Calculations on nitrogen at the oxygen position (N_O) in brownmillerite-type Al₂Ca₂O₅ with the study of a defect (r²SCAN+rVV10, against HSE06's band edges) yield a defect formation energy (DFE) with EF at the center of the band gap, under defect-favoring growth conditions of 1.54 eV.
With DFT-HSE06, we obtain for GeIn₂N₄Zn in I4̄2m, no. 121 a calculated minimum direct band gap of 1.57 eV and a calculated Eg^SOC of 1.56 eV.
With DFT-r2SCAN, we obtain for MgAg5Hg2 in Pbam a bulk modulus of 87 GPa.
With r²SCAN+rVV10, we obtain for As₈Ga₃₁Sb₂₄W in Cm, no. 8 (remark: the magnetic order is undecided) a maximum local moment m_max of 0.56 μB, a volume magnetization μ0M of 0.01 T and a FM stabilisation energy against the most favourable competing order of 0.0 meV per magnetic atom.
Calculations on sanbornite (BaO₅Si₂) with DFT-r2SCAN yield a net magnetic moment μ of 0.00 μB per atom.
With DFT-r2SCAN, we obtain for a (110) slab of Nb-Mo compound Nb₃Mo in P4/mmm, no. 123 a surface energy σ of 2.43 J m-2.
Calculations on the Sr-La-Pt compound SrLa₄Pt₄ in I4/m, no. 87 with DFT-r2SCAN yield an atomic volume of 30.8 Å³/atom.
Calculations on a (001) slab of Gd-Ni-Bi compound Gd₅Ni₂Bi in I4/mcm, no. 140 with DFT-r2SCAN yield a ΔE_ads of undissociated H₂ at the r²SCAN level of -0.07 eV.
Calculations on IKO₆Pb in P312, no. 149 with DFT-r2SCAN yield a net magnetic moment μ of 0.00 μB per atom.
Calculations on Mg₁₅O₄₈OsSi₁₆ in Cm, no. 8 with DFT-r2SCAN yield a net magnetic moment μ of 0.00 μB per atom.
Calculations on the Ti-Ir compound TiIr in P4/mmm, no. 123 with DFT-r2SCAN yield a calculated density of 13.41 g/cm³, an energy relative to competing phases of 24 meV per atom, an E_coh per atom of 6.84 eV/atom and a N(EF) of 0.93 per eV per atom.
With DFT-r2SCAN, we obtain for radium holmium tantalum oxide (Ra₂HoTaO₆) in Fm3̄m, no. 225 an atomic volume of 15.4 Å³/atom.
With DFT-r2SCAN, we obtain for the (010) surface of BiTaO4 in Pnna (another cut) (remark: may be polar) a surface energy σ of 1.56 J m-2.
Calculations on beta-Ga₂O₃ with DFT-r2SCAN yield a crystal elongation from the Wulff construction of 1.28, an ECS flatness of 1.494, a Wulff area fraction of the main facet family of 41 %, an area-averaged γ of the equilibrium crystal shape (ECS) of 0.94 J m-2, a 5 nm particle formation energy of -1.997 eV/atom and an equilibrium morphology sphericity of 0.82.
With DFT-r2SCAN, we obtain for the (210) surface of Zn4BeS5 in I-4 (remark: on (210), next to S and Zn) an Ea(H₂(g) dissociative adsorption, r2SCAN) of 1.082 eV, a dissociation barrier of adsorbed H₂ (r2SCAN) of 1.16 eV, an ETS(H₂ dissociation, r²SCAN) of 1.08 eV and a DFT-r2SCAN energy of side-by-side H₂ dissociation products of 0.84 eV.
Calculations on a (010) slab of indium aluminum nitride (In₂AlN₃) in Cmc2₁, no. 36 with DFT-r2SCAN yield a surface energy σ of 1.72 J m-2.
With DFT-r2SCAN, we obtain for Ge₃NaP₃(010) surface in Pmc2₁, no. 26 a surface energy σ of 0.31 J m-2.
Calculations on the (11-20) surface of Co4GaGe3 in R3 with DFT-r2SCAN yield a F adsorption energy (r2SCAN) of -0.513 eV.
With DFT-r2SCAN, we obtain for ClNSi in Pca2₁, no. 29 an atomic volume of 18.0 Å³/atom.
Calculations on zirconium tantalum nitride (ZrTaN) in P4/nmm, no. 129 with DFT-r2SCAN yield an E_form of -1.28 eV/atom.
Calculations on the Tc-Ni compound TcNi in P4/mmm, no. 123 with DFT-r2SCAN yield a root-mean-square band velocity at EF of 4.55 10⁵ m/s, a plasma frequency for light polarized along a of 5.85 eV, an ωp,b of 5.85 eV and a c-axis plasma frequency of 8.60 eV.
With r²SCAN+rVV10, we obtain for CuPS₃ in P4₂/mnm, no. 136 a net magnetic moment μ of 0.00 μB per atom.
Calculations on strontium lanthanum copper selenide (SrLaCuSe₃) in Pnma, no. 62 with DFT-HSE06 yield a calculated minimum direct band gap of 1.17 eV.
Calculations on AsCa₄Cl₅ in C2/m, no. 12 with r²SCAN+U ΔSCF, scaled to measurement yield an estimated lowest 4f→5d absorption energy of Ce³⁺ of 2.55 eV.